Simulation summary

LAK predicts that Ba2Sb (I4/mmm, tetragonal) (remark: doubtful) has a density of states N(E) averaged over approximately E_F ± 0.2 eV of 0.420 states/eV per atom. BLYP predicts that TaPt3 (Pm-3m, cubic) has a density of states N(E) averaged over approximately E_F ± 0.2 eV of 1.467 states/eV per atom and an avg. Fermi velocity v_F of 2.277 10⁵ m/s. mBEEF gives Pt2CuB (P-3m1, trigonal) (same cell size and shape as Pt2AgB) a density of states N(E) averaged over approximately E_F ± 0.2 eV of 0.254 states/eV per atom and an avg. Fermi velocity v_F of 6.459 10⁵ m/s. rSCAN predicts that PbGe7 (Pmm2, orthorhombic) has a density of states N(E) averaged over approximately E_F ± 0.2 eV of 0.043 states/eV per atom. r²SCAN+SOC gives A15 Ti3Pt (external pressure of 3 GPa) a density of states N(E) averaged over approximately E_F ± 0.2 eV of 1.153 states/eV per atom. PBEsol predicts that RhPtIrAl3 (P4mm, tetragonal) has a density of states N(E) averaged over approximately E_F ± 0.2 eV of 0.233 states/eV per atom, a G_Hill of 88.63 GPa, a Young's modulus (Voigt–Reuss–Hill average) of 234.3 GPa, an elastic constant C11 of 371.5 GPa, an elastic constant C12 of 114.4 GPa and an elastic constant C13 of 189.0 GPa. PBEsol predicts that RhSn2 (I4/mcm, tetragonal) (+1% biaxial strain parallel to (001)) has a density of states N(E) averaged over approximately E_F ± 0.2 eV of 0.397 states/eV per atom, an E_strained − E_unstrained of 2.744 meV/atom and a mean in-plane stress σ_∥ (positive = tensile) of 2.368 GPa. r2SCAN gives MgTaRh2 (Fm-3m) a density of states N(E) averaged over approximately E_F ± 0.2 eV of 0.716 states/eV per atom, an avg. Fermi velocity v_F of 3.313 10⁵ m/s, a directionally averaged bare plasma frequency of 4.001 eV and a bulk resistivity × MFP, directional mean of 11.88 10⁻¹⁶ Ω m². WC gives ScNiGe (P63mc, hexagonal) a density of states N(E) averaged over approximately E_F ± 0.2 eV of 0.662 states/eV per atom. HSE06 predicts that Tl3H2Br (Immm, orthorhombic) (external pressure of 1.5 GPa) has a density of states N(E) averaged over approximately E_F ± 0.2 eV of 0.191 states/eV per atom. LDA predicts that MoCu2 (Fd-3m, cubic) (same cell size and shape as MoNi2) has a density of states N(E) averaged over approximately E_F ± 0.2 eV of 0.739 states/eV per atom. OFR2 predicts that TiW2Mo2C5 (P3m1, trigonal) has a density of states N(E) averaged over approximately E_F ± 0.2 eV of 0.341 states/eV per atom, a spin polarization around the Fermi energy of 23.85 % and a maximum site-projected spin moment of 0.434 μ_B. revTPSS gives Sc2GeTe (R3m, rhombohedral) a density of states N(E) averaged over approximately E_F ± 0.2 eV of 0.298 states/eV per atom, an avg. Fermi velocity v_F of 4.080 10⁵ m/s and a total-energy difference E − E_P63/mmc of 89.31 meV/atom. HISS gives NiFe5 (P2/m, monoclinic) a density of states N(E) averaged over approximately E_F ± 0.2 eV of 0.241 states/eV per atom, a spin polarization around the Fermi energy of -18.27 % and a maximum site-projected spin moment of 3.260 μ_B. LDA gives A15 Mo3Ga a density of states N(E) averaged over approximately E_F ± 0.2 eV of 0.432 states/eV per atom. PBEsol predicts that TaOs2In (Fm-3m, cubic) has a density of states N(E) averaged over approximately E_F ± 0.2 eV of 0.062 states/eV per atom, a G_Hill of 127.6 GPa, a Young's modulus (Voigt–Reuss–Hill average) of 330.7 GPa, an elastic constant C11 of 409.2 GPa, an elastic constant C12 of 200.9 GPa and an elastic constant C44 of 146.2 GPa. r²SCAN+rVV10+SOC predicts that 2H-VTe2 (P63/mmc) has a density of states N(E) averaged over approximately E_F ± 0.2 eV of 0.164 states/eV per atom, a maximum site-projected spin moment of 1.236 μ_B and a maximum absolute site-resolved orbital moment m_orb of 0.011 μ_B. r2SCAN gives TaPd4 (I4/m) a density of states N(E) averaged over approximately E_F ± 0.2 eV of 0.748 states/eV per atom. PBEsol predicts that GdCoSi (P4/nmm, tetragonal) has a density of states N(E) averaged over approximately E_F ± 0.2 eV of 0.758 states/eV per atom, a spin polarization around the Fermi energy of 35.40 % and a maximum site-projected spin moment of 7.012 μ_B. HSE06 predicts that ScPtNiGa (P-6m2, hexagonal) has a density of states N(E) averaged over approximately E_F ± 0.2 eV of 0.514 states/eV per atom. vdW-DF2 gives Pt6SiGe3 (C2/m, monoclinic) a density of states N(E) averaged over approximately E_F ± 0.2 eV of 0.451 states/eV per atom. HSEsol predicts that CaNiZn (Imma, orthorhombic) has a density of states N(E) averaged over approximately E_F ± 0.2 eV of 0.480 states/eV per atom. PBEsol gives MoP (molybdenum phosphide) (Cmcm, orthorhombic) (same cell size and shape as CrP) a density of states N(E) averaged over approximately E_F ± 0.2 eV of 0.484 states/eV per atom and an avg. Fermi velocity v_F of 5.857 10⁵ m/s. SCAN+rVV10 predicts that HfSnSe2Te2 (P-3m1, trigonal) has a density of states N(E) averaged over approximately E_F ± 0.2 eV of 0.271 states/eV per atom.